DFT results

NH3 adsorbed on Ir(211) precovered with 1.6 (MeCp) per nm², 1.82 nm² cell | r²SCAN+rVV10//rev-vdW-DF2 (remark: the same calculation in rev-vdW-DF2 missed its lab check on clean surfaces; the clean surface's cell may differ in width) | change in adsorbate binding energy from the clean surface (positive = weakened, negative = strengthened) 0.29 eV
Si2H6 adsorbed on Si-terminated C54-TiSi2(111) precovered with 3.9 (Cp) per nm², simulation cell of 1.82 nm² in the surface plane | RPBE//rev-vdW-DF2 (remark: the same calculation in rev-vdW-DF2 missed its lab check on clean surfaces; an adsorbed state may be short-lived; the layer has a lower arrangement that the search missed; the clean surface's cell may differ in width; it binds differently on the clean surface) | change in adsorbate binding energy from the clean surface (positive = weakened, negative = strengthened) 0.04 eV
SiH3 adsorbed on Si-terminated CoSi2(111) precovered with 1.3 iPr-amd per nm², 1.49 nm² cell, iPr-amd: N,N'-diisopropylacetamidinate | rev-vdW-DF2 (remark: this method missed its lab check on clean surfaces; the clean surface's cell may differ in width) | change in adsorbate binding energy from the clean surface (positive = weakened, negative = strengthened) 0.16 eV
CH2 adsorbed on Rh(111) precovered with 1.9 (EtCp) per nm², 1.57 nm² cell | optB88-vdW//rev-vdW-DF2 (remark: the same calculation in rev-vdW-DF2 missed its lab check on clean surfaces; the clean surface's cell may differ in width) | change in adsorbate binding energy from the clean surface (positive = weakened, negative = strengthened) 0.18 eV
NH3 adsorbed on Ru(0001) precovered with 1.3 hfac per nm², 1.59 nm² cell, hfac: hexafluoroacetylacetonate | rev-vdW-DF2 (remark: this method missed its lab check on clean surfaces; the clean surface's cell may differ in width) | change in adsorbate binding energy from the clean surface (positive = weakened, negative = strengthened) -0.46 eV
SiH2I on the Si-terminated tetragonal WSi2(112) surface at an initial Br coverage of 6.4 atoms/nm², simulation cell of 1.24 nm² in the surface plane | r²SCAN+rVV10//rev-vdW-DF2 (remark: the same calculation in rev-vdW-DF2 missed its lab check on clean surfaces; the surface itself rearranges; the layer rearranges into a higher form than its reference, and a lower one may exist; an adsorbed state may be short-lived; the layer has a lower arrangement that the search missed) | change in adsorbate binding energy from the clean surface (positive = weakened, negative = strengthened) 1.47 eV
Al(C2H5)3* on Al-terminated RuAl(100) at a preadsorbed Cp coverage of 3.1 nm⁻², simulation cell of 1.61 nm² in the surface plane | r²SCAN+rVV10//rev-vdW-DF2 (remark: the same calculation in rev-vdW-DF2 missed its lab check on clean surfaces; the clean surface's cell may differ in width; it binds differently on the clean surface) | change in adsorbate binding energy from the clean surface (positive = weakened, negative = strengthened) 0.94 eV
SiHCl3 adsorbate on Si-terminated Mo3Si(110) bearing 8.9 Cl atoms nm⁻², simulation cell of 1.35 nm² in the surface plane | RPBE//rev-vdW-DF2 (remark: the same calculation in rev-vdW-DF2 missed its lab check on clean surfaces; it binds differently on the clean surface) | change in adsorbate binding energy from the clean surface (positive = weakened, negative = strengthened) -0.09 eV
MoBr4 on the Si-terminated tetragonal MoSi2(112) surface at an initial H coverage of 7.3 atoms/nm², simulation cell of 1.24 nm² in the surface plane | rev-vdW-DF2 (remark: this method missed its lab check on clean surfaces; the surface itself rearranges; the layer rearranges into a higher form than its reference, and a lower one may exist; it may split as it lands) | change in adsorbate binding energy from the clean surface (positive = weakened, negative = strengthened) 1.12 eV